Calculated properties

crystal & space group & system & theory & remark & result \\
\hline
Sr atom inserted into amorphous SiBCN containing 8% H & - & q = 0, average of the lowest-energy sites of the cells & r2SCAN & the glass is a bond-switching model; the guest binds to a flaw of the glass in some cells & net magnetic moment (spin) 0.0 μB \\
trinickel silicide & No. 221 & Ti substitutional on Ni ($\mathrm{Ti_{Ni}}$), rich limits from the elemental reference phases or the onset of spontaneous vacancy formation, neglecting secondary compound phases & optB86b-vdW on r2SCAN geometries & not checked against measurements & defect formation energy of dissolved Ti, Ni-rich chemical potentials, bulk Ti reference -0.15 eV; defect formation energy of dissolved Ti, Si-rich chemical potentials, bulk Ti reference -0.75 eV \\
amorphous phase of In-Ga-Zn-O with 10:1:1 cation stoichiometry & - & O atom (bonded to 3 In and 1 Zn; 3.50 Å from the defect) at interstitial H (charge -1; as a hydroxyl; nearest metals Ga at 2.5 Å, In at 2.7 Å, In at 2.9 Å, In at 2.9 Å and In at 2.9 Å) & HSE06 on r2SCAN geometries & such values missed their lab check; a learned potential made the glass; metals trap two of the electrons, and in HSE06 such forms are almost never as stable as charge +1 & electric quadrupole coupling constant C_Q of the O-17 nucleus 2.02 MHz \\
4-layer stack of BN in Ab Ba Ac Ca stacking & - & stacking sequence read from the bottom up, capital letters denote anions & rev-vdW-DF2 & not checked against measurements; this method probably binds layers somewhat too strongly & interlayer E$_{bind}$ (per interface) 21.04 meV Å⁻² \\
non-crystalline In-Zn oxide of metal composition In:Zn = 5:1 & - & In atom (bonded to 5 O; to 4 O without the defect; 2.99 Å from the defect) at interstitial H (charge -1; as a hydroxyl; nearest metals In at 2.6 Å, In at 2.7 Å, In at 2.7 Å, In at 3.0 Å and In at 3.1 Å) & LAK on r2SCAN geometries & such values missed their lab check, which had only other elements; a learned potential made the glass; it may ionize in a larger cell; metals trap two of the electrons, and in HSE06 such forms are almost never as stable as charge +1; includes a lasting rearrangement of the glass & ¹¹⁵In quadrupolar coupling constant C_Q -313 MHz \\
thermal atomic layer deposition of NiAl from NiCl$_{2}$ followed by Al(C$_{2}$H$_{5}$)$_{3}$ on the Al-terminated NiAl(100) surface & - & doses: 10 Pa for 2 s then 100 Pa for 10 s, with 5 s purges & a mean-field microkinetic model on optB88-vdW//rev-vdW-DF2 (worse than guessing on published processes) & this model missed its lab check; depends on steps whose barriers are unknown; growth may be false or begin too cold, as the functionals may put it too far downhill; growth from the precursor alone may be false; the cycles deposit an excess of the co-reactant's metal, off the film's composition; the amount may depend on the film's assumed reach; the co-reactant alone keeps depositing its own metal & net areal density of Al atoms added per cycle at 200 °C 320 atoms/nm²; net areal density of Ni atoms added per cycle at 200 °C 27 atoms/nm² \\
nickel monosilicide & No. 62 & randomly placed Pd atoms on Ni sites, 6% of Ni sites, equivalent to 3.1 per 100 total lattice sites, no thermal vibrations, isotropic average & r2SCAN + Kubo-Greenwood on PBEsol geometries & the extrapolation to zero broadening is over 20% unsure; may be somewhat high, as the method gives the perfect crystal a resistivity too & residual electrical resistivity 4.0 μΩ-cm; residual electrical resistivity normalized by defect concentration 1.3 μΩ cm per % of sites \\
Ir(111), with a quarter layer of O in fcc hollows (2×2) & - & C atom (in CO; bonded to O, and to O of the surface) of reacted dicobalt hexacarbonyl tert-butylacetylene (split into C10H10Co2O4 (on Ir), CO (on Ir and O) and CO2 (with O from the slab, with no bond to the surface)), coverage 0.98 per nm² & PBEsol ΔSCF on r2SCAN+rVV10 geometries & not checked against measurements; other products may be lower & core-level C 1s binding-energy shift (relative to C bonded to O and Co in gaseous CCTBA, a mean over 6 such atoms, after adding the adsorbate-free surface's work function) 1.23 eV \\
transition state of the gas-phase protolysis Ni(CH2CHCH2)Cp + (CH3)3CNH2 → Ni((CH3)3CNH)Cp + CH3CHCH2 & - & triplet pathway & ωB97X-D3(BJ) & - & imaginary frequency magnitude 1435 cm⁻¹; sum of Hirshfeld charges on the atoms of the first reactant 0.01 e; N$_{α}$ − N$_{β}$ on the first reactant fragment 1.87 \\
thermal ALD of TiN on N/Ti-terminated TiN(100) from Ti(C6H6)2, then NH3, then H2 & - & doses: 10 Pa for 2 s then 100 Pa for 10 s then 100 Pa for 10 s, with 5 s purges & a mean-field microkinetic model on optB88-vdW//rev-vdW-DF2 (worse than guessing on published processes) & this model missed its lab check; the model lacks some of a nitride's states, so a lack of growth may be false; growth from the precursor alone may be false; the model has no sink for the precursor's carbon, so any that stays limits growth; near this end, the lack of growth may be false, as a ligand can't leave in the model & minimum ALD-window substrate temperature (50–400 °C scanned) 250 °C \\
non-crystalline InGaZnO$_{4}$ & - & O atom (bonded to 2 Ga and 1 Zn; to 2 Ga and 2 Zn without the defect; 2.62 Å from the defect) at an O vacancy (charge +2; the missing O was bonded to 1 In, 1 Ga and 2 Zn; nearest metals Zn at 2.2 Å, Zn at 2.4 Å, Ga at 2.5 Å, In at 2.6 Å and Ga at 3.5 Å) & r2SCAN & such values missed their lab check; a learned potential made the glass & electric quadrupole coupling constant C_Q of the O-17 nucleus 3.43 MHz; quadrupolar asymmetry parameter η$_{Q}$ 0.28 \\
bare Pt(111) & - & band of the Pt-O stretch of O bonded to Pt and Ru (mixed with the symmetric Pt-O stretch of O bonded to three Pt; 2 modes per cell) at the reacting site after the step RuO4 → RuO3* + O*, 1.1 nm² cell & rev-vdW-DF2 & not checked against measurements; the product may have lower forms & IR band intensity per simulation cell (electric field along the surface normal) 2.1 km/mol \\
clean Ru(0001) & - & ordered monolayer of the carboxylic acid C12H25NO2 (R-COOH → RCOO* + ½ H2, R = 11-aminoundecyl), 2-molecule cell, 4.54 molecules/nm² & rev-vdW-DF2 & - & tail gauche bond count 0 per cell; average number of bonds anchoring the adsorbate to the surface 2 per molecule; bond length ⟨r(O_mol–Ru_surf)⟩ 2.10 Å \\
an extra Ru atom in amorphous LaAlO3 & - & charge +2, mean over cells & r2SCAN & a learned potential made the glass & glass strain energy at the top of the migration barrier 3.95 eV \\
non-crystalline In-Ga oxide of metal composition In:Ga = 1:5 & - & Ga atom (bonded to 4 O; 4.00 Å from the defect) at an O vacancy with one H 4.1 Å away (charge +1; as H on metal; the missing O was bonded to 3 Ga; the metals nearest to the vacant site are Ga at 2.2 Å, Ga at 2.6 Å, Ga at 2.9 Å, Ga at 3.1 Å and Ga at 3.1 Å) & r2SCAN & not checked against measurements; a learned potential made the glass; without the cell's charged background, about 0.2 eV higher per unit of positive charge; with the core hole its sign may differ & initial-state Ga 1s core-level shift (CLS) from the mean Ga binding energy in the defect-free film -0.01 eV; defect-induced initial-state shift in the Ga 1s binding energy of the same atom 0.02 eV \\
corundum (alumina) & - & Y substitutional on Al paired with a Zn substitutional on Al ($\mathrm{Y_{Al}}$–$\mathrm{Zn_{Al}}$), charge +2, spin 3/2, about C1 symmetry, nucleus: Y with 8 O at 2.07 to 3.02 Å, part of the defect, 3.04 Å from the atom with the most spin & HSE06 & the ground state is unsure; the isotropic part lacks core polarization & isotropic HFCC of ⁸⁹Y -4.98 MHz; ⁸⁹Y uniaxial hyperfine constant (A∥ − a$_{iso}$)/2 -0.97 MHz \\
non-crystalline In-Zn oxide of metal composition In:Zn = 1:2 & - & 10 O atoms (those within 4 Å of the defect) at an O vacancy holding one H (charge -1; as H on metal; the missing O was bonded to 4 Zn; nearest metals Zn at 1.7 Å, Zn at 1.8 Å, Zn at 2.3 Å, Zn at 3.2 Å and Zn at 3.4 Å) & r2SCAN & not checked against measurements; a learned potential made the glass; it may ionize in a larger cell; metals trap two of the electrons, and in HSE06 such forms are almost never as stable as charge +1; includes a lasting rearrangement of the glass; without the cell's charged background, about 0.2 eV higher per unit of positive charge & average defect-induced change in the initial-state O 1s binding energy of the same atoms 0.12 eV \\
alpha-germanium & - & Co substitutional ($\mathrm{Co_{Ge}}$), at the measured lattice, charge -1, spin 1, about C3v symmetry, nucleus: Ge with 4 Ge at 2.44 to 2.45 Å, 6.18 Å from the atom with the most spin, mean of 6 alike & HSE06 & sensitive to the k-mesh; the isotropic part lacks core polarization & isotropic hyperfine coupling A$_{iso}$ of the ⁷³Ge nucleus -4.22 MHz; ⁷³Ge axial hyperfine parameter b (defined by A∥ = a + 2b) -0.20 MHz \\
the gas-phase protolysis MoCp2Cl2 + HI → MoCpCl2I + CpH & - & - & ωB97M-V//ωB97X-D3(BJ) & this method missed its lab check on transition metals' reaction enthalpies & H(products) − H(reactants) at 298 K 40.9 kJ/mol; Gibbs free energy change for the reaction at 100 °C and 1 bar 20.4 kJ/mol; Gibbs free energy change for the reaction at 200 °C and 1 bar 15.4 kJ/mol; Gibbs free energy change for the reaction at 300 °C and 1 bar 10.7 kJ/mol; Gibbs free energy change for the reaction at 400 °C and 1 bar 6.1 kJ/mol \\
reaction Si$_{3}$H$_{8}$* + F* → SiH$_{3}$SiH$_{2}$SiH$_{2}$* + HF* on Si-terminated tetragonal MoSi$_{2}$(112) precovered with 14.5 F per nm² & - & slab area 1.24 × 10⁻¹⁴ cm² per cell & r2SCAN+rVV10//rev-vdW-DF2 & the same calculation in rev-vdW-DF2 missed its lab check on clean surfaces' barriers; the surface itself rearranges; an adsorbed state may be short-lived; the layer rearranges into a higher form than its reference, and a lower one may exist; the layer has a lower arrangement that the search missed; the barrier may be far too high, as the path may not begin at the reactant's lowest pose; may include a further rebuilding of the surface & reverse activation energy relative to the separately adsorbed products 2.40 eV \\
zinc-blende gallium arsenide & - & S substitutional on As paired with a vacancy on the As sublattice ($\mathrm{S_{As}}$–$\mathrm{V_{As}}$), total spin moment of 0 μB in the +2 charge state and 1 μB in the +1 charge state & HISS & one charge is never the lowest (negative U); the pair isn't bound at some charges; such values missed their lab check & E$_{em}$ for electron capture at q = +2 (vertical, if radiative) 0.32 eV; vertical absorption energy for exciting an electron from the defect at charge +1 to the conduction band 1.50 eV; vertical PL energy, valence band hole captured by the defect at q = +1 0.21 eV; vertical photoionisation energy for hole release from charge state +2 1.39 eV \\
amorphous phase of In-Ga-Zn-O with 3:2:1 cation stoichiometry & - & O atom (bonded to 3 In and 1 Ga at 1.90 to 2.32 Å), non-defective cell, melt-quench realization 4 & r2SCAN with semicore states & such values missed their lab check; a learned potential made the glass & electric quadrupole coupling constant C_Q of the O-17 nucleus 4.57 MHz \\
clean (110) face of InAs & - & reaction CBr4(g) → CBr3* + Br* (dissociative adsorption; CBr3 goes to the In atom and Br to the As atom) at two bonded surface atoms (bare In and bare As), slab model with a 1.57 nm² lateral cell & HSE06-D3(BJ)//r2SCAN+rVV10 & r2SCAN+rVV10 missed its lab check on barriers; its electronic state is in doubt; other bonds change too; the saddle may be that of another motion & activation barrier relative to an intermediate 0.97 eV; apparent activation energy (TS relative to the separated reactants) -0.15 eV; reverse activation barrier with an intermediate as starting state 1.21 eV \\
reaction Mo(CH2CHCH2)Cp(CO)2* → MoCp(CO)2* + CH2CHCH2* on Mo(321) & - & - & harmonic transition-state theory on RPBE//rev-vdW-DF2 & an adsorbate's ring lies on the surface, and has nearly left its metal; DFT didn't follow the whole path & lg(k$_{fwd}$/s⁻¹) at 200 °C 6.0; lg(k$_{fwd}$/s⁻¹) at 300 °C 7.3; lg(k$_{fwd}$/s⁻¹) at 400 °C 8.1 \\
wurtzite cadmium sulfide & - & interstitial Ag atom ($\mathrm{Ag_{i}}$), each chemical potential set to the energy per atom of the pure element & rev-vdW-DF2 with HSE06 band edges & a lower state may be missing; not checked against measurements & defect formation energy E^f for a mid-gap Fermi level 0.87 eV; equilibrium charge state for a mid-gap Fermi level 1 e \\
Ge-Ge bond oxidation of GeH(OH)$_{2}$-GeH$_{3}$ (germanium cluster model) by H$_{2}$O$_{2}$ with HF in aqueous solution & - & +3 explicit H2O, [preassociated etchant] = 1 M, stepwise oxidation & ωB97M-V/C-PCM//B3LYP-D4 & this method missed its lab check; ωB97M-V's barriers for Ge and SiGe are far above those from measured etch rates & Gibbs free energy barrier at 25 °C (largest rise from the reactants or any preceding minimum) 117.1 kJ/mol; log10 of the reaction rate per bond in 1/s from the Eyring equation at 25 °C with the preassociated etchant complex at 1 M -7.7 \\
non-crystalline In-Zn oxide of metal composition In:Zn = 2:1 & - & Zn atom (bonded to 5 O; 3.98 Å from the defect) at an O vacancy (charge +2; the missing O was bonded to 4 In; nearest metals In at 2.3 Å, In at 2.4 Å, In at 2.5 Å, In at 2.8 Å and Zn at 3.4 Å) & r2SCAN & such values missed their lab check; a learned potential made the glass & ⁶⁷Zn NQCC (C_Q) 18.6 MHz; quadrupolar asymmetry parameter η$_{Q}$ 0.83 \\
SiO2 & P3121 & (10-10) surface, α-quartz structure, 17.0 Å slab, a corrugated cut whose sides interlock by 1.15 Å, with O outermost on both sides, reconstructed in a cell of 7.31 × 7.31 Å at 96°, on one of the slab's two faces, for the Si atom 0.84 Å below the outermost atom & r2SCAN & the slab may have begun to change phase, so it may depend on the thickness; may depend on the slab's thickness & net Bader charge 3.25 e; minimum Si-O distance 1.623 Å \\
α-quartz germanium dioxide & - & Al substitutional on Ge ($\mathrm{Al_{Ge}}$), charge +1, spin 1, about C2 symmetry, nucleus: Al with 4 O at 1.68 to 1.84 Å, part of the defect, 1.84 Å from the atom with the most spin & HSE06 & the isotropic part lacks core polarization & ²⁷Al Fermi contact coupling A$_{iso}$ -24.8 MHz; ²⁷Al anisotropic hyperfine constant b (A∥ = a + 2b) -0.81 MHz \\
Si$_{4}$O$_{5}$N$_{2}$ film on the Si(001) substrate & - & O atom (bonded to 3 Si at 1.73 to 1.80 Å; 0.2 Å from the defect's centre; 2.0 Å into the amorphous Si4O5N2 from the interface) at an N vacancy (charge +1; 1.9 Å into the amorphous Si4O5N2 from the interface) in a stack & PBEsol ΔSCF on HSE06 geometries & atoms' shifts narrowly missed their lab check; one small model of the interface; atoms move off their sites & ΔBE (O 1s, same atom, with defect minus without) 1.83 eV; initial-state component of the O 1s CLS vs. the same atom in the defect-free cell 2.29 eV; final-state (screening) contribution to the O 1s binding energy shift relative to the same atom in the defect-free structure -0.46 eV \\
B3 aluminum antimonide & - & C substitutional on Al ($\mathrm{C_{Al}}$), q = -1, defect density 1×10²⁰ cm⁻³, without phonon-carrier scattering & PBEsol (partly with r2SCAN force constants) + T-matrix and Boltzmann transport & the same calculation in r2SCAN missed its lab check on dopants that give free carriers; the defect's scattering is probably a little low; from a small supercell, whose images affect the defect strongly & k$_{L}$ (T = 200 K) 36.1 W/mK; k$_{L}$ (T = 400 K) 19.8 W/mK; k$_{L}$ (T = 600 K) 13.3 W/mK \\
HF$_{2}$⁻-mediated Si–N bond breaking in the Si(NH$_{2}$)$_{2}$(OH)-NHSiH$_{3}$ cluster model of silicon nitride in water & - & microsolvated by 6 extra waters, 1 mol/L etchant, associative route & PBE0-D3(BJ)/SMD//B3LYP-D4 & this method missed its lab check; the change with temperature is unreliable; probably overstates the barrier, as another protonated group would leave first; a lower path may exist; ωB97M-V's Si-N barriers are far below those from measured etch rates & log10(k$_{Eyring}$/s⁻¹) per bond at 80 °C with 1 mol/L etchant 4.1 \\